r2SCAN run on YRhSn [P-62m], (10-11) surface finished: surface energy σ = 1.32 J/m2
r2SCAN run on Hf3Co2Zn3 [Cmcm] finished: maximum magnetic moment on an individual atom = 1.14 μB, magnetisation μ0M = 0.00 T, absolute value of the spin polarization at EF = 0.00 %, energetic preference for ferromagnetism over the lowest-lying alternative ordering = -27 meV per magnetic atom
r2SCAN run on Zr2NbC2 [C2/m, monoclinic], (20-1) surface plane finished: r²SCAN adsorption energy of H = -1.01 eV, r²SCAN adsorption energy of OH = -2.07 eV, ΔE(H*) − ΔE(OH*) computed with r2SCAN = 1.06 eV
r2SCAN run on Ti3Mn2Hg [P4/mmm, tetragonal] finished: V/N = 16.1 A^3/atom
RPBE run on FeNi4Zn3 [P4/mmm, tetragonal], (001) surface plane finished: RPBE adsorption energy of H = -0.251 eV, energy of adsorption of CO (GGA-RPBE) = -1.22 eV, RPBE ΔΔE_ads (H − CO) = 0.97 eV
r2SCAN+U run on CaCu3V4O12 [R-3, rhombohedral] finished: maximum magnetic moment on an individual atom = 0.77 μB, magnetisation μ0M = 0.06 T, absolute value of the spin polarization at EF = 100 %
r2SCAN run on MgCdZn2S4 [Pc] finished: Eb (hydrogenic donor) = 51.0 meV, effective Bohr radius of a hydrogenic donor = 17.5 Å, static permittivity εs in the screened Coulomb potential of a point charge = 8.0
r2SCAN run on CrTaO4 [I41md, tetragonal], neutral missing O atom, O-rich finished: formation energy = 5.69 eV
r2SCAN run on Fe4Co5Ge [C2/m, monoclinic], (010) surface plane finished: surface energy σ = 2.40 J/m2
r2SCAN run on Mn8FeNi9Al18 [C2/m], (11-1) surface finished: work function φ = 4.74 eV
PBEsol run on ZrNi4Sn [F-43m] finished: net spin moment = 0.00 μ_B/atom
r2SCAN run on MgPd3 [Imm2, orthorhombic] finished: ΔHf = -0.42 eV/atom
r2SCAN run on Zr3InN [Cmcm] finished: ρ = 7.21 g/cm^3, formation energy ΔEcp relative to the most competing phases = -52 meV/atom, cohesive energy = 5.91 eV/atom, total density of states (TDOS) at EF = 0.48 per eV per atom
r2SCAN run on Ta2Be17 [R-3m, rhombohedral], (01-12) surface plane finished: surface energy σ = 2.80 J/m2
r2SCAN run on ThScGe4 [Amm2, orthorhombic] finished: ρ = 7.47 g/cm^3, formation energy ΔEcp relative to the most competing phases = 39 meV/atom, cohesive energy = 4.84 eV/atom, total density of states (TDOS) at EF = 0.32 per eV per atom
r2SCAN+rVV10 run on LiMg2GaS4 [I-42m, tetragonal] finished: ρ = 2.48 g/cm^3, formation energy ΔEcp relative to the most competing phases = 34 meV/atom, cohesive energy = 3.98 eV/atom